Calculated properties

At the DFT (r2SCAN) level, Ti2Ag in I4/mmm (+3% biaxial strain in the (001) plane) shows a bulk resistivity × MFP, basal plane of 19.10 10⁻¹⁶ Ω m², a (ρλ)_c of 14.72 10⁻¹⁶ Ω m², a ΔE vs. the undeformed cell of 8.154 meV/atom and an average in-plane stress (tensile positive) of 2.787 GPa.